Computed values

We ran HSE06 + Boltzmann transport with a constant mean free path on SrAuIn (space group #62) (DFT-r2SCAN optimised structure, b0 < a0 < c0) (remark: not checked against measurements) and found that its transverse orbital magnetoresistance Δρ/ρ at Bλ = 100 T nm (averaged over three axes) is 2.4 %, its transverse orbital magnetoresistance Δρ/ρ at Bλ = 1000 T nm (averaged over three axes) is 61 %, its longitudinal orbital MR (three-axis average, field × mean free path = 100 T nm) is 0.99 % and its longitudinal orbital MR (three-axis average, field × mean free path = 1000 T nm) is 18 %.
When the reaction AlClI3* → AlClI2* + I* on Al/Rh-terminated RhAl(110) is calculated with optB88-vdW//rev-vdW-DF2 (remark: this method puts whole depositions too far uphill; a pose with a barely broken bond is lower), the reaction energy with each species adsorbed separately is -0.68 eV.